RPBE predicts that vacancy-mediated diffusion of substitutional S paired with a vacancy on the Rh sublattice along the Σ3 (111)[1-10] symmetric tilt boundary of CsCl-type RhAl (remark: not checked against measurements) has a ΔE_seg (reference: same defect in bulk RhAl, negative = segregation favored) of -1.47 eV.